formula & symmetry & theory & result \\
\hline
Pd$_{3}$RbAsTe$_{3}$ & R3m & HSE & computed least direct gap 0.61 eV \\
Ag$_{2}$BaC$_{4}$ & P6/mmm & r2SCAN+rVV10 & computed band gap 0.29 eV \\